two-layer pseudowollastonite (CaSiO3) (space group C2/c), Sb substituting for Si (site 1 of 2), 1 in 6 | HSE06 | unit-cell parameter a 11.87 Å | unit-cell edge length b 6.829 Å | lattice parameter c 10.83 Å | average of the 4 shortest interatomic distances from the doping site 1.946 Å | relative variation of the volume per atom 2.718 %